Computed values

Calculations on V_O near the orthorhombic Hf0.5Zr0.5O2(100)/amorphous SiO2 interface (0.6 Å into the amorphous SiO2 from interface 1, total charge 0, reaction: among the atoms of the O vacancy + H2, a step that breaks Zr-H, Hf-H and Si-H and forms Zr-H, Hf-H and Si-H) with DFT-HSE06 (remark: one path at one site in one model; a more direct path may be much lower; not checked against measurements) yield an activation energy of the forward reaction of 1.70 eV and a reverse reaction barrier of 1.70 eV.
Calculations on the L1_2 Al3Sc(111) homojunction at an interfacial C coverage of 11.5 atoms nm⁻² (listed from the bottom up, close-packed rows parallel, the two leads aligned) with DFT-r2SCAN (remark: this method missed its lab check; an idealized interface) yield a W_sep,min of 2.33 J m-2.
With TASK on r²SCAN geometries, we obtain for Si3Ge (space group P-4m2) in which In replaces 6.25% of the Ge atoms (7.5×10²⁰ cm⁻³) (ordered alloy, periodic array of neutral dopants, at the undoped r2SCAN lattice, no spin-orbit coupling) (remark: not checked against measurements) a doped-to-undoped band velocity ratio at the Fermi surface, corrected for supercell band folding of 0.97, a band-unfolding weight on the Fermi surface of 80 %, an In character of the band at the Fermi surface of 8.1 % and a wavefunction weight of the undoped band on the replaced atom at kF of 2.2 %.
With RPBE//r²SCAN+rVV10, we obtain for the etch step Br2(g) → Br (on 1 O) + Br (on 1 Ti) (Br2 breaking its Br-Br bond) on (110) face of rutile TiO2 without adsorbates (1.15 nm² cell) (remark: not checked against measurements; sensitive to the slab's thickness) a forward activation barrier starting from the adsorbed reactant of 0.88 eV, a relative energy of the transition state, with the separated reactants as zero of 1.14 eV, an activation energy of the reverse reaction of 0.51 eV and an overall energy barrier (largest energy rise from any state to any later state) of 1.14 eV.
With r²SCAN-D4/SMD//B3LYP-D4, we obtain for Ge–H bond rupture by F⁻(aq) in the Ge model cluster Ge(GeH3)2(OH)–H (3 further explicit waters, etchant at 1 mol/L, direct path with no adduct) (remark: this method missed its lab check) a ΔGRC relative to isolated reactants (T = 25 °C) of 20.9 kJ mol⁻¹, a ΔG(INT) relative to isolated reactants (bond cleaved, new group on central atom, T = 25 °C) of 128.1 kJ mol⁻¹, a Gibbs free energy change from the isolated reactants to the second transition state (hydrogen transfer) at 25 °C of 121.5 kJ mol⁻¹ and a Gibbs energy ΔG of the post-reactive complex relative to the reactants at infinite separation (25 °C) of 27.2 kJ mol⁻¹.
Calculations on an O atom (bonded to 2 In, 1 Ga and 1 Zn; 3.69 Å from the defect) at an O vacancy holding one H (charge +1; as H on metal; the missing O was bonded to 1 In and 2 Ga; nearest metals Ga at 1.9 Å, Ga at 2.1 Å, In at 2.3 Å, Zn at 2.8 Å and Zn at 3.1 Å) in amorphous InGaZnO4 with DFT-r2SCAN (remark: such values missed their lab check; a learned potential made the glass; includes a lasting rearrangement of the glass) yield a C_Q (e²qQ/h) of ¹⁷O of 4.80 MHz and an EFG asymmetry parameter η of 0.44.
Calculations on In substituting for Ru at the (111) coherent twin boundary in elemental ruthenium (#225) with RPBE on r²SCAN geometries (remark: not checked against measurements; the reference site may not be converged) yield a segregation energy at the site closest to the fault plane (negative = bound) of 0.394 eV and a segregation energy at the lowest-energy site near the fault (negative = bound) of -0.067 eV.
With B3LYP-D4/C-PCM with no outer waters, we obtain for aqueous [Al(H2O)6]³⁺ (octahedral, singlet) an O-H bond distance (most positive H) of 0.973 Å, a zero-point vibrational energy of 400.5 kJ mol⁻¹, an Al–L sym. str. harmonic freq. of 475 cm-1 and an aluminum coordination number (CN) of 6.